r²SCAN predicts that KNi$_3$GaS$_2$ (R$\bar{3}$m, rhombohedral) has a formation energy of -0.6 eV per atom.
r²SCAN gives Sr$_4$Pt$_4$SiP$_3$ (R3, rhombohedral) a resistivity at 300 K of 207 μΩ cm.
HSE06 with spin-orbit coupling predicts that InSnTe (R$\bar{3}$m, rhombohedral) has a band gap by HSE06 with spin-orbit coupling of 0.02 eV, an inversion energy by HSE06 (negative if inverted) of 0.02 eV and a topological band gap by HSE06 of 0.00 eV.
r²SCAN+rVV10 gives KGaTe$_2$ (I4/mcm, tetragonal) a density of 4.80 g/cm³, an energy above competing phases of -54 meV/atom and a cohesive energy of 3.08 eV/atom.
r²SCAN+rVV10 gives PbAs$_3$ (R$\bar{3}$m, rhombohedral) a density of 6.99 g/cm³, an energy above competing phases of 8 meV/atom, a cohesive energy of 3.11 eV/atom and a states at Fermi level of 0.25 per eV per atom.
r²SCAN predicts that BaCaLu$_2$F$_{10}$ (I4/mmm, tetragonal) has a volume of 13 Å³ per atom.
r²SCAN+rVV10 gives La3Ac3B2N7 (Cm) a density of 8.05 g/cm³, an energy above competing phases of 6 meV/atom, a cohesive energy of 6.20 eV/atom and a states at Fermi level of 0.08 per eV per atom.
r²SCAN+rVV10 predicts that Au$_3$NbSe$_4$ (P$\bar{4}$3m, cubic) has a static dielectric constant of 9.